Calculated properties

We ran r²SCAN-D4/SMD//B3LYP-D4 with no outer waters on the aqueous conversion of [Ti(C4H5O6)(OH)2(H2O)2]⁺ (distorted octahedral, singlet, ligand bound by 1 alcohol O and 1 alcohol OH, protonated at carboxyl O ×2 and coordinated alcohol O) to [Ti(C4H5O6)(OH)2(H2O)3]⁺ (octahedral, singlet, ligand bound by 1 carboxyl O, protonated at alcohol O ×2 and carboxyl O) (balanced by liquid water; ligand, in any protonation state: L-tartrate) (remark: not checked against measurements) and found that its standard Gibbs energy change at 25 °C is 9.7 kJ/mol.
We ran r²SCAN on sulfur substituting for oxygen in monoclinic HfO2 [P2_1/c, no. 14] (charge -1, at a 3-fold site of O, C1 symmetry, atom: the defect's S, with 3 Hf and 5 O as neighbours) and found that its single-atom (Einstein) wavenumber (stiffest axis, with all other atoms held) is 516 cm-1, its single-atom (Einstein) wavenumber (middle axis, with all other atoms held) is 326 cm-1 and its single-atom (Einstein) wavenumber (softest axis, with all other atoms held) is 219 cm-1.
When magnesium substituting for boron paired with magnesium substituting for boron in c-BN (charge 0, spin 1, about C2v symmetry, nucleus: N with 3 B at 1.51 to 1.53 Å and 1 Mg at 1.84 Å, 2.75 Å from the atom with the most spin, mean of 2 alike) is calculated with r²SCAN on HSE06 geometries (remark: probably depends on the cell's size), the quadrupole coupling eQVzz/h of ¹⁴N is -2.29 MHz and the net spin on the atom (in its Voronoi cell) is 0.133 electrons.
We ran RPBE + harmonic transition-state theory on rescaled rev-vdW-DF2 geometries and vibrations on F diffusion from a deeper to a shallower site at Ni/Si-terminated NiSi(111) (b < a < c setting, least strongly bound atom of a 5.2 nm⁻² F adlayer (4/cell), the rest staying adsorbed, lowest-energy site 2.15–4.3 Å deep → lowest-energy site ≤ 2.15 Å deep) (remark: not checked against measurements) and found that its log10 of the rate constant in s⁻¹ (200 °C) is 4.2, its log10 of the rate constant in s⁻¹ (300 °C) is 5.7 and its log10 of the rate constant in s⁻¹ (400 °C) is 6.7.
When a near-interfacial O vacancy in the am-Al2O3/ZnO(11-20) heterostructure (a-Al2O3, distance to interface 2: 4.2 Å, site coordination: 3 Al, E_F = E_VBM(ZnO), reference: O2 molecule) is calculated with HSE06 (remark: one site in one model; not checked against measurements), the formation energy (charge +1) is 4.04 eV and the formation energy (charge 0) is 6.65 eV.
We ran r²SCAN with semicore states on an O atom (bonded to 4 In at 2.13 to 2.35 Å) in amorphous phase of In-Ga-Zn-O with 4:1:1 cation stoichiometry (quenched structure 5, no defects) (remark: such values missed their lab check; a learned potential made the glass; the sign means little, as η is near 1) and found that its quadrupole coupling C_Q of ¹⁷O is 2.66 MHz.
We ran r²SCAN on an extra Re atom in amorphous Ni50Ta50 (relaxed from the largest voids, mean over sites) (remark: not checked against measurements; a learned potential made the glass) and found that its solution energy (against bulk Re) is 0.50 eV and its solution energy at the easiest hop's saddle (against bulk Re) is 1.95 eV.
We ran RPBE on a single Ge atom adsorbed on Ir(100) (remark: not checked against measurements) and found that its adsorption energy from the free atom (negative if bound) is -5.426 eV.
We ran HSE06 on a Si atom (bonded to 1 H at 1.81 Å and 3 C at 1.84 to 1.86 Å; bonded to the added H; 5.9 Å into the 4H-SiC from the interface at the Si face (0001) of 4H-SiC) at interstitial H (charge +1; 4.5 Å into the 4H-SiC from the interface at the Si face (0001) of 4H-SiC) in a stack of model 3 of SiO2 on polar 4H-SiC surfaces (remark: one small model of the interface) and found that its intrinsic-atomic-orbital (IAO) charge of Si (ground state) is 1.10 e.
We ran RPBE ΔSCF on r²SCAN+rVV10 geometries on a surface Co atom (bonded to 9 Co, and to 2 C of the adsorbate; 0.3 Å above the adsorbate-free surface's top heavy atom) beside the adsorbed product of the step W(CO)5* → W(CO)4* + CO* (earlier: W(CO)6 dissociates at its bond to CO) on adsorbate-free Co(0001) (adsorbed at a surface density of 1.19 × 10¹⁴ per cm²) (remark: its lab check passed, but had no case like this; the product may have lower forms; about the mean of a spin-split line) and found that its core-level Co 2p3/2 binding-energy shift (relative to the substrate's own line) is 0.36 eV.
We ran PBEsol on r²SCAN geometries on osmium substituting for silicon in RuSi [Pm-3m, no. 221] (Δμ_i ≤ 0 and vacancy E_f ≥ 0 as the only bounds on the rich limits, no limits from other compounds) (remark: not checked against measurements; may not be converged with the cell's size) and found that its solution energy (Ru-rich, Os from bulk Os) is 3.34 eV and its solution energy (Si-rich, Os from bulk Os) is 4.26 eV.
When a Ga atom (bonded to 4 O; 3.05 Å from the defect) at an O vacancy holding two H (charge 0; as two H on metals; the missing O was bonded to 2 Ga; nearest metals Ga at 1.7 Å, Ga at 1.9 Å, Ga at 2.6 Å, In at 3.4 Å and In at 3.5 Å) in amorphous In-Ga-O with In:Ga = 1:2 is calculated with r²SCAN (remark: not checked against measurements; a learned potential made the glass; includes a lasting rearrangement of the glass; with the core hole its sign may differ), the initial-state Ga 1s binding-energy shift (relative to its element's mean in the defect-free film) is -0.13 eV and the initial-state Ga 1s binding-energy shift (relative to the same atom without the defect) is 0.03 eV.
We ran r²SCAN on HSE06 geometries on ruthenium substituting for aluminum in wurtzite AlN [P6_3mc, no. 186] (charge -2, spin 3/2, about C3v symmetry, nucleus: Al with 4 N at 1.88 to 1.89 Å, 5.23 Å from the atom with the most spin) (remark: the isotropic part lacks core polarization) and found that its isotropic ²⁷Al hyperfine coupling a is 2.35 MHz and its axial ²⁷Al hyperfine coupling b (A∥ = a + 2b) is 0.27 MHz.
We ran r²SCAN+rVV10 on vanadium substituting for arsenic in As2Se3 [C2/m, no. 12] (Wyckoff letter i, multiplicity 4, bonded to 6 Se, mean bond length 2.68 Å) and found that its Bader charge of the V atom (defect charge +1) is 1.43 e, its Bader charge of the V atom (defect charge 0) is 1.39 e, its Bader charge of the V atom (defect charge -1) is 1.23 e, its Bader charge of the V atom (defect charge -2) is 1.31 e and its Bader charge of the V atom (defect charge -3) is 1.21 e.
We ran HSE06 on r²SCAN geometries on an H atom (neighbours Ga at 1.60 Å (which has 3 O), In at 2.33 Å (4 O); nearest O at 2.74 and 2.78 Å) at an O vacancy holding one H (charge 0; as H on metal; the missing O was bonded to 2 In and 1 Ga; nearest metals Ga at 1.8 Å, In at 2.3 Å, Zn at 2.9 Å, In at 3.0 Å and Ga at 3.1 Å) in reduced-density amorphous InGaZnO4 (ρ = 4.75 g cm⁻³) (remark: not checked against measurements; a learned potential made the glass; this form is never the stable one in HSE06) and found that its isotropic ¹H hyperfine coupling is 6.1 MHz, its principal ¹H hyperfine value (smallest in size) is 4.0 MHz, its principal ¹H hyperfine value (middle in size) is 4.4 MHz and its principal ¹H hyperfine value (largest in size) is 10.0 MHz.
We ran G0W0 from r²SCAN + r²SCAN+rVV10 relaxation energies on an interstitial nitrogen atom in ordered Mg0.5Zn0.5Se [P-4m2, no. 115] (atomically ordered alloy) (remark: a lower state may be missing; the host's gap may be too narrow; not converged with the cell's size; not checked against measurements) and found that its transition level above valence band (0/-1) is 1.83 eV.
When a Ga atom (bonded to 5 O; 3.67 Å from the defect) at an O vacancy (charge +2; the missing O was bonded to 2 Ga and 1 Zn; nearest metals Ga at 2.0 Å, Ga at 2.3 Å, Zn at 2.5 Å, Ga at 3.1 Å and Ga at 3.4 Å) in amorphous Ga-Zn oxide (Ga:Zn = 2:1) is calculated with HSE06 on r²SCAN geometries (remark: such values missed their lab check; a learned potential made the glass; includes a lasting rearrangement of the glass), the quadrupole coupling C_Q of ⁷¹Ga is -11.4 MHz.
When an H atom (neighbours Ga at 1.58 Å (which has 3 O), Ga at 1.73 Å (5 O); nearest O at 2.46 and 2.48 Å) at an O vacancy with one H 3.4 Å away (charge 0; as H on metal; the missing O was bonded to 3 Ga; the metals nearest to the vacant site are Ga at 2.2 Å, Ga at 2.4 Å, Ga at 2.6 Å, Ga at 3.1 Å and Ga at 3.3 Å) in amorphous form of Ga2O3 is calculated with r²SCAN (remark: a learned potential made the glass; this form is never the stable one in HSE06), the net s spin on the atom (in its PAW sphere) is 0.003 electrons.
When a surface N atom (bonded to 5 Ti, and to C of the adsorbate; level with the adsorbate-free surface's top heavy atom) beside intact adsorbed CF2 on bare TiN(100) (coverage 0.86 per nm²) is calculated with PBEsol ΔSCF on r²SCAN+rVV10 geometries (remark: its lab check passed, but had no case like this), the core-level N 1s binding energy (from the Fermi level, calibrated to one measured line) is 398.07 eV and the core-level N 1s binding-energy shift (relative to the substrate's own line) is 0.63 eV.
We ran rev-vdW-DF2 on an ordered monolayer of the carboxylic acid C9H18O2 (R-COOH → RCOO* + ½ H2, R = octyl) on unmodified NiAl (110) surface (areal density 3.46 nm⁻², 2-molecule supercell) (remark: this kind of calculation missed its lab check) and found that its monolayer thickness (from the uncoated surface's top atom to the molecules', not counting H) is 9.1 Å.
We ran r²SCAN on F bound to the C vacancy in AlTi2C [P6_3/mmc, no. 194] (C vacancy creation plus F insertion beside 6 Ti, chemical potentials set by F2 gas and pure carbon) (remark: not checked against measurements) and found that its solution energy (without zero-point energy) is -1.26 eV and its solution energy (with zero-point energy) is -1.23 eV.
When aqueous Cd-S scission with HF as the etching species (Cd(OH)(H2O)2-SH cluster for CdS) (plus 3 explicit H2O, etchant conc. 1 M, route beginning with attachment of the incoming group to the metal) is calculated with ωB97M-V/C-PCM//B3LYP-D4 (remark: this method missed its lab check; the metal has fewer neighbors than in many solids, so may react far more easily than its film; the metal may hold too few waters; ωB97M-V's barriers on metals are below measured ones), the Gibbs energy barrier at 25 °C (largest rise from the reactants or any minimum reached first) is 70.1 kJ/mol and the log10 of the Eyring rate per bond in s⁻¹ (25 °C, 1 mol/L of etchant) is 0.5.
We ran r²SCAN ΔSCF on an added F atom (bonded to 5 Ti at 2.12 to 2.54 Å; 2.4 Å into the electrode from the electrode's outer plane) at interstitial F (2.4 Å into the electrode from the electrode's outer plane) in a stack of (010)-oriented monoclinic ZrO2 between two (001)-oriented TiN electrodes with O added at an areal density of 5.5 nm⁻² (remark: atoms' shifts narrowly missed their lab check; one small model of the interface; includes a wider rearrangement of the stack; atoms move off their sites) and found that its core-level F 1s binding energy (from the Fermi level, calibrated to one measured line) is 685.96 eV.
When interstitial H near the interface of amorphous HfO2 on amorphous Al2O3 (1.0 Å into the amorphous Al2O3 from interface 1, bonded to 1 O at charge +1, bonded to 1 Al + 1 Hf at charge -1) is calculated with HSE06 (remark: one site in one model; the H stays a proton, with its electrons on the stack's own atoms; this method missed its lab check), the isotropic Hf-177 hyperfine coupling of the atom with the most spin (charge state 0) is 122.9 MHz.